Computed values

| crystal | system | method | remark | reaction energy of the ligand's uptake [eV] |
|---|---|---|---|---|
| F-terminated β-Ga2O3(010) (11.6 F/nm²) | reaction Ga(NMe2)2* + F* + Ga(NMe2)3(g) → Ga(NMe2)3* + GaF(NMe2)2(g) at a top Ga atom (originally bonded to 3 F and 2 O), 1.37 nm² slab cell | HSE06-D3(BJ)//r²SCAN+rVV10 | not checked against measurements; a state may be metastable; the surface is metastable, as it has a lower form | -0.14 |
| amorphous-phase HfO2, θ(F) = 6.7 nm⁻² | reaction Hf(CH3)3* + F* + CH4(g) → Hf(CH3)4* + HF(g) at a top Hf atom (originally bonded to 5 F and 1 O), 1.19 nm² slab cell | ωB97M-V//r²SCAN+rVV10 | not checked against measurements; a state may be metastable; one patch of a glass that a learned potential made; the surface is metastable, as it has a lower form | 3.27 |
| fluorine-terminated rutile SnO2(110) at 9.3 F nm⁻² | reaction SnCl2* + F* + SiCl4(g) → SnCl3* + SiFCl3(g) at a top Sn atom (originally bonded to 5 O and 1 F), 1.29 nm² slab cell | r²SCAN+rVV10 | not checked against measurements; a state may be metastable; sensitive to the slab's thickness | -0.59 |
| GaF3(01-12) at its sixfold site | reaction Ga(CH3)* + F* + CH4(g) → Ga(CH3)2* + HF(g) at a top Ga atom (originally bonded to 6 F), 2.01 nm² cell | r²SCAN+rVV10 | not checked against measurements; a state may be metastable | 1.91 |
| LaF3(0001) slab | reaction La* + TMEDA(g) → La(TMEDA)* (TMEDA = tetramethylethylenediamine) at a top La atom (originally bonded to 9 F), 1.33 nm² slab cell | ωB97M-V//r²SCAN+rVV10 | not checked against measurements | -1.46 |
| fluorinated wz-ZnO(10-10), 11.9 F nm⁻² | reaction Zn(NMe2)* + F* + Ga(NMe2)3(g) → Zn(NMe2)2* + GaF(NMe2)2(g) at a top Zn atom (originally bonded to 4 F and 1 O), 1.34 nm² slab cell | r²SCAN+rVV10 | not checked against measurements; the last uptake includes an O atom's return to its site; the surface is metastable, as it has a lower form | -0.27 |
| InF3(01-12) slab | reaction In* + F* + HNMe2(g) → In(NMe2)* + HF(g) at a top In atom (originally bonded to 6 F), 1.17 nm² slab cell | RPBE//r²SCAN+rVV10 | not checked against measurements | 0.81 |
| bare anatase TiO2(101) | reaction Ti(acac)* + Hacac(g) → Ti(acac)2* + H* (on O) at a top Ti atom (originally bonded to 5 O), 1.55 nm² cell | rev-vdW-DF2//r²SCAN+rVV10 | not checked against measurements; a state may be metastable | -0.87 |
| bare bixbyite In2O3(111) | reaction In(HCOO)* + HCOOH(g) → In(HCOO)2* + H* (on O) at a top In atom (originally bonded to 5 O), 1.78 nm² cell | r²SCAN+rVV10 | not checked against measurements; a state may be metastable | -1.49 |
| α-AlF3(01-12) at its fivefold site | reaction AlBr2* + F* + HBr(g) → AlBr3* + HF(g) at a top Al atom (originally bonded to 5 F), 1.92 nm² cell | ωB97M-V//r²SCAN+rVV10 | not checked against measurements; a state may be metastable | 1.82 |
| clean α-Al2O3(0001) | reaction Al* + Hacac(g) → Al(acac)* + H* (on O) at a top Al atom (originally bonded to 3 O), 1.37 nm² slab cell | ωB97M-V//r²SCAN+rVV10 | not checked against measurements | -3.15 |
| (100) surface of δ-ZnCl2 | reaction Zn(N2H4)* + N2H4(g) → Zn(N2H4)2* at a top Zn atom (originally bonded to 4 Cl), 1.82 nm² slab cell | rev-vdW-DF2//r²SCAN+rVV10 | not checked against measurements | -1.33 |
| MnCl2(10-14) slab | reaction Mn(NH3)* + NH3(g) → Mn(NH3)2* at a top Mn atom (originally bonded to 5 Cl), 1.58 nm² slab cell | HSE06-D3(BJ)//r²SCAN+rVV10 | not checked against measurements | -0.72 |
| MgCl2(10-14) | reaction Mg(Me2amd)* + Cl* + H(Me2amd)(g) → Mg(Me2amd)2* + HCl(g) (Me2amd = N,N'-dimethylacetamidinate) at a top Mg atom (originally bonded to 5 Cl), 1.56 nm² cell | ωB97M-V//r²SCAN+rVV10 | not checked against measurements | 0.42 |
| YF3(010) | reaction Y* + F* + HCOOH(g) → Y(HCOO)* + HF(g) at a top Y atom (originally bonded to 8 F), 1.66 nm² cell | ωB97M-V//r²SCAN+rVV10 | not checked against measurements | -0.16 |
| bare NiO(100) surface | reaction Ni(CH3COO)* + CH3COOH(g) → Ni(CH3COO)2* + H* (on O) at a top Ni atom (originally bonded to 5 O), 1.38 nm² slab cell | RPBE//r²SCAN+rVV10 | not checked against measurements | 0.21 |
| ZrF4 (β polymorph), (100) surface | reaction Zr(acac)* + F* + Hacac(g) → Zr(acac)2* + HF(g) at a top Zr atom (originally bonded to 6 F), 1.54 nm² slab cell | HSE06-D3(BJ)//r²SCAN+rVV10 | not checked against measurements; crowded by its periodic images | -0.37 |
| HfO2(-111) (monoclinic phase, bare surface) | reaction Hf(hfac)2* + Hhfac(g) → Hf(hfac)3* + H* (on O) at a top Hf atom (originally bonded to 6 O), 1.31 nm² slab cell | rev-vdW-DF2//r²SCAN+rVV10 | not checked against measurements; a state may be metastable; crowded by its periodic images; the last uptake includes an O atom's return to its site | 0.30 |
| amorphous ZrF4 | reaction ZrCl* + F* + SiCl4(g) → ZrCl2* + SiFCl3(g) at a top Zr atom (originally bonded to 6 F), 1.39 nm² cell | RPBE//r²SCAN+rVV10 | not checked against measurements; a state may be metastable; one site of one small amorphous model | 0.19 |
| sixfold-coordinated site on ScF3(100) | reaction Sc(CH3)* + F* + CH4(g) → Sc(CH3)2* + HF(g) at a top Sc atom (originally bonded to 6 F), 1.62 nm² slab cell | HSE06-D3(BJ)//r²SCAN+rVV10 | not checked against measurements | 2.97 |
| ZrO2(-111) (monoclinic phase, bare surface) | reaction Zr* + CH3OH(g) → Zr(OCH3)* + H* (on O) at a top Zr atom (originally bonded to 6 O), 1.33 nm² slab cell | ωB97M-V//r²SCAN+rVV10 | not checked against measurements | -1.84 |
| Co(0001) with a single adatom | reaction Co* + CO(g) → Co(CO)* at the added Co atom (originally bonded to 3 Co), 1.31 nm² slab cell | RPBE//r²SCAN+rVV10 | not checked against measurements; a state may be metastable | -1.16 |
| SnF4(001) slab | reaction Sn* + F* + H2(g) → SnH* + HF(g) at a top Sn atom (originally bonded to 6 F), 1.65 nm² slab cell | ωB97M-V//r²SCAN+rVV10 | not checked against measurements; a state may be metastable | 0.02 |
| amorphous HfOF2 | reaction Hf(CH3)3* + F* + CH4(g) → Hf(CH3)4* + HF(g) at a top Hf atom (originally bonded to 6 F), 1.39 nm² cell | HSE06-D3(BJ)//r²SCAN+rVV10 | not checked against measurements; one site of one small amorphous model | 2.48 |